Compound  System  Functional  Remark  Transition-state energy relative to the separated reactants [eV]
bare TiN(100)  reaction [C2H5O]* + RuCp2 → C5H5* + [C2H5O]Ru(C5H5) (RuCp2 = bis(cyclopentadienyl)ruthenium) at a full inhibitor layer of ethanol (bound by EtOH → C2H5O* + ½ H2; 6.7 per nm²), less one molecule per cell,, 1.78 nm² cell  rev-vdW-DF2//r2SCAN+rVV10  not checked against measurements; a lower path may exist; from a constrained structure, not a true saddle  4.24